Simulation summary

At the r2SCAN meta-GGA level, NbTi5C6 (space group P-3m1) (-1.5% [0001] uniaxial strain) shows a V/N of 10 Å³/atom.
At the LAK level, BaPd2P4 (space group I4/mmm) (on the lattice of BaNi2P4) shows a theoretical band gap of 0.0 eV.